First-principles data

DFT-PBEsol run on Y3PtCd5 intermetallic (space group P-6) finished: transport spin polarisation P_t (negative for minority spin) = 0.0 %
r2SCAN+rVV10 run on barium rhodium hydride (BaRhH2) (space group P3121) finished: transport spin polarisation P_t (negative for minority spin) = 0.0 %, RMS Fermi velocity v_F,rms = 4.91 10⁵ m/s, lowest plasma frequency ω_p along any direction = 3.81 eV, bulk resistivity times mean free path, ρ_0λ = 16.4 10⁻¹⁶ Ω m², minimum ρλ over the transport axes = 15.5 10⁻¹⁶ Ω m², ρ_0λ along the worst transport axis = 16.8 10⁻¹⁶ Ω m²
DFT (r2SCAN) run on FeIr7 intermetallic (space group P4/mmm) finished: transport spin polarisation P_t (negative for minority spin) = 0.0 %, lowest plasma frequency ω_p along any direction = 3.77 eV, maximum directional plasma frequency ω_p,max = 6.69 eV, bulk resistivity times mean free path, ρ_0λ = 7.6 10⁻¹⁶ Ω m², minimum ρλ over the transport axes = 6.1 10⁻¹⁶ Ω m², ρ_0λ along the worst transport axis = 15.1 10⁻¹⁶ Ω m²
DFT (r2SCAN) run on yttrium zirconium cobalt germanide (YZrCo2Ge4) (space group Immm) finished: transport spin polarisation P_t (negative for minority spin) = 0.0 %, lowest plasma frequency ω_p along any direction = 2.29 eV, maximum directional plasma frequency ω_p,max = 3.93 eV, bulk resistivity times mean free path, ρ_0λ = 22.7 10⁻¹⁶ Ω m², minimum ρλ over the transport axes = 13.8 10⁻¹⁶ Ω m², ρ_0λ along the worst transport axis = 35.9 10⁻¹⁶ Ω m²
r2SCAN+rVV10 run on titanium indium boride (Ti2InB2) (space group P-6m2) finished: transport spin polarisation P_t (negative for minority spin) = 0.0 %, RMS Fermi velocity v_F,rms = 5.08 10⁵ m/s, lowest plasma frequency ω_p along any direction = 2.17 eV, bulk resistivity times mean free path, ρ_0λ = 19.0 10⁻¹⁶ Ω m², minimum ρλ over the transport axes = 14.9 10⁻¹⁶ Ω m², ρ_0λ along the worst transport axis = 42.4 10⁻¹⁶ Ω m²
r2SCAN+rVV10 run on ScAg2Zn3 (space group P4/mmm) finished: transport spin polarisation P_t (negative for minority spin) = -9 %, RMS Fermi velocity v_F,rms = 6.55 10⁵ m/s, lowest plasma frequency ω_p along any direction = 5.32 eV, bulk resistivity times mean free path, ρ_0λ = 11.0 10⁻¹⁶ Ω m², minimum ρλ over the transport axes = 10.0 10⁻¹⁶ Ω m², ρ_0λ along the worst transport axis = 13.8 10⁻¹⁶ Ω m²
r2SCAN+rVV10 run on platinum iridium telluride (PtIrTe3) (space group R-3m) finished: transport spin polarisation P_t (negative for minority spin) = 0.0 %, RMS Fermi velocity v_F,rms = 6.05 10⁵ m/s, lowest plasma frequency ω_p along any direction = 3.06 eV, bulk resistivity times mean free path, ρ_0λ = 15.6 10⁻¹⁶ Ω m², minimum ρλ over the transport axes = 12.3 10⁻¹⁶ Ω m², ρ_0λ along the worst transport axis = 33.0 10⁻¹⁶ Ω m²
DFT (r2SCAN) run on Ta2V3Ga intermetallic (space group R-3m) finished: transport spin polarisation P_t (negative for minority spin) = 0.0 %, lowest plasma frequency ω_p along any direction = 3.71 eV, maximum directional plasma frequency ω_p,max = 3.85 eV, bulk resistivity times mean free path, ρ_0λ = 10.4 10⁻¹⁶ Ω m², minimum ρλ over the transport axes = 9.9 10⁻¹⁶ Ω m², ρ_0λ along the worst transport axis = 11.7 10⁻¹⁶ Ω m²
r2SCAN+rVV10 run on La3Si3F2 (space group Cmcm) finished: transport spin polarisation P_t (negative for minority spin) = 14 %, RMS Fermi velocity v_F,rms = 3.33 10⁵ m/s, lowest plasma frequency ω_p along any direction = 0.50 eV, bulk resistivity times mean free path, ρ_0λ = 48.9 10⁻¹⁶ Ω m², minimum ρλ over the transport axes = 27.4 10⁻¹⁶ Ω m², ρ_0λ along the worst transport axis = 538.1 10⁻¹⁶ Ω m²
DFT (r2SCAN) run on LuTiB4 (space group P6/mmm) finished: transport spin polarisation P_t (negative for minority spin) = 0.0 %, lowest plasma frequency ω_p along any direction = 5.22 eV, maximum directional plasma frequency ω_p,max = 5.71 eV, bulk resistivity times mean free path, ρ_0λ = 11.5 10⁻¹⁶ Ω m², minimum ρλ over the transport axes = 10.9 10⁻¹⁶ Ω m², ρ_0λ along the worst transport axis = 12.9 10⁻¹⁶ Ω m²
DFT (r2SCAN) run on Zr2SnB2 (space group P-6m2) finished: transport spin polarisation P_t (negative for minority spin) = 0.0 %
DFT (r2SCAN) run on Re2Al intermetallic (space group I4/mmm) finished: transport spin polarisation P_t (negative for minority spin) = 0.0 %, lowest plasma frequency ω_p along any direction = 4.37 eV, maximum directional plasma frequency ω_p,max = 5.09 eV, bulk resistivity times mean free path, ρ_0λ = 12.0 10⁻¹⁶ Ω m², ρλ product along the best axis = 11.3 10⁻¹⁶ Ω m², ρ_0λ along the worst transport axis = 13.8 10⁻¹⁶ Ω m²
r2SCAN+rVV10 run on BiPtTe (space group P3m1) finished: transport spin polarisation P_t (negative for minority spin) = 0.0 %, RMS Fermi velocity v_F,rms = 8.59 10⁵ m/s, lowest plasma frequency ω_p along any direction = 4.69 eV, bulk resistivity times mean free path, ρ_0λ = 13.3 10⁻¹⁶ Ω m², minimum ρλ over the transport axes = 11.3 10⁻¹⁶ Ω m², ρ_0λ along the worst transport axis = 20.3 10⁻¹⁶ Ω m²
DFT (r2SCAN) run on Fe2VGa intermetallic (space group Fm-3m) finished: transport spin polarisation P_t (negative for minority spin) = 0.0 %, lowest plasma frequency ω_p along any direction = 3.16 eV, maximum directional plasma frequency ω_p,max = 3.16 eV, bulk resistivity times mean free path, ρ_0λ = 19.0 10⁻¹⁶ Ω m², minimum ρλ over the transport axes = 19.0 10⁻¹⁶ Ω m², ρ_0λ along the worst transport axis = 19.0 10⁻¹⁶ Ω m²
DFT-PBE run on Y2Ag2Cd intermetallic (space group I4/mmm) finished: transport spin polarisation P_t (negative for minority spin) = 0.0 %
DFT (r2SCAN) run on Ca2La3Ge3 (space group P63/mcm) finished: transport spin polarisation P_t (negative for minority spin) = 36 %, lowest plasma frequency ω_p along any direction = 1.17 eV, maximum directional plasma frequency ω_p,max = 1.36 eV, bulk resistivity times mean free path, ρ_0λ = 119.8 10⁻¹⁶ Ω m², minimum ρλ over the transport axes = 117.5 10⁻¹⁶ Ω m², ρ_0λ along the worst transport axis = 121.0 10⁻¹⁶ Ω m²
r2SCAN+rVV10 run on Ca7Zn4Ga4 (space group P-43m) finished: transport spin polarisation P_t (negative for minority spin) = 0.0 %, RMS Fermi velocity v_F,rms = 2.10 10⁵ m/s, lowest plasma frequency ω_p along any direction = 0.90 eV, bulk resistivity times mean free path, ρ_0λ = 134.7 10⁻¹⁶ Ω m², minimum ρλ over the transport axes = 134.7 10⁻¹⁶ Ω m², ρ_0λ along the worst transport axis = 134.7 10⁻¹⁶ Ω m²
r2SCAN+rVV10 run on potassium palladium arsenide (K2PdAs) (space group Cmcm) finished: transport spin polarisation P_t (negative for minority spin) = -25 %, RMS Fermi velocity v_F,rms = 3.55 10⁵ m/s, lowest plasma frequency ω_p along any direction = 0.55 eV, bulk resistivity times mean free path, ρ_0λ = 46.0 10⁻¹⁶ Ω m², minimum ρλ over the transport axes = 18.2 10⁻¹⁶ Ω m², ρ_0λ along the worst transport axis = 484.6 10⁻¹⁶ Ω m²
DFT (r2SCAN) run on Hf2CAs (space group P63/mmc) finished: transport spin polarisation P_t (negative for minority spin) = 0.0 %
r2SCAN+rVV10 run on K2BaAu3Sb3 (space group P63/mcm) finished: transport spin polarisation P_t (negative for minority spin) = 0.0 %, RMS Fermi velocity v_F,rms = 5.85 10⁵ m/s, lowest plasma frequency ω_p along any direction = 0.57 eV, bulk resistivity times mean free path, ρ_0λ = 25.4 10⁻¹⁶ Ω m², minimum ρλ over the transport axes = 17.4 10⁻¹⁶ Ω m², ρ_0λ along the worst transport axis = 304.7 10⁻¹⁶ Ω m²
r2SCAN+rVV10 run on Hf5AlPb2 (space group I4/mcm) finished: transport spin polarisation P_t (negative for minority spin) = 0.0 %, RMS Fermi velocity v_F,rms = 2.44 10⁵ m/s, lowest plasma frequency ω_p along any direction = 1.86 eV, bulk resistivity times mean free path, ρ_0λ = 23.5 10⁻¹⁶ Ω m², minimum ρλ over the transport axes = 14.7 10⁻¹⁶ Ω m², ρ_0λ along the worst transport axis = 33.6 10⁻¹⁶ Ω m²
DFT (r2SCAN) run on Y3TcRuSi3 (space group Cmc21) finished: transport spin polarisation P_t (negative for minority spin) = 0.0 %, lowest plasma frequency ω_p along any direction = 1.50 eV, maximum directional plasma frequency ω_p,max = 3.34 eV, bulk resistivity times mean free path, ρ_0λ = 27.1 10⁻¹⁶ Ω m², minimum ρλ over the transport axes = 13.6 10⁻¹⁶ Ω m², ρ_0λ along the worst transport axis = 65.9 10⁻¹⁶ Ω m²
DFT (r2SCAN) run on MAX-phase InZr2N finished: transport spin polarisation P_t (negative for minority spin) = 0.0 %, lowest plasma frequency ω_p along any direction = 3.36 eV, maximum directional plasma frequency ω_p,max = 3.78 eV, bulk resistivity times mean free path, ρ_0λ = 18.7 10⁻¹⁶ Ω m², minimum ρλ over the transport axes = 18.2 10⁻¹⁶ Ω m², ρ_0λ along the worst transport axis = 18.9 10⁻¹⁶ Ω m²
DFT-PBE run on ThPd2 intermetallic (space group I4/mmm) finished: transport spin polarisation P_t (negative for minority spin) = 0.0 %